Simulation summary

Crystal & Symmetry & Theory & Calculated electronic band gap [eV] \\
\hline
SrCaMgSbAs & Cmc21 & HSE06 hybrid DFT & 1.56 \\